compound; system; method; remark; solution energy (taking up monoclinic TaON and giving off monoclinic HfO2) [eV per Ta]
freestanding HfO2 membrane with (-111) faces and 6 cation layers, derived from the monoclinic P21/c polymorph; bare, doped with 1 Ta for Hf and 1 N for O per 44 Å² cell, dopants in the second cation layer; one-shot HSE06 on r2SCAN+rVV10 orbitals and geometries; not checked against measurements; 0.285